Simulation summary

| Formula | Case | Method | Remark | Shortest F–Hf bond length to the surface [Å] | Distance from F to the farthest surface Hf atom bonded to it [Å] | z coordinate relative to the highest non-hydrogen atom of the slab without adsorbate [Å] |
|---|---|---|---|---|---|---|
| amorphous HfO₂ bearing 6.7 fluorine atoms per square nanometer | F atom (bonded to 2 Hf of the surface) of reacted ClF3 (split into ClF2 (on Hf) and F (on Hf)), 0.84 nm⁻² coverage | r2SCAN+rVV10 | one small patch, and a learned potential made the glass; the surface is metastable, as it has a lower form; other products may be lower | 2.15 | 2.20 | -2.7 |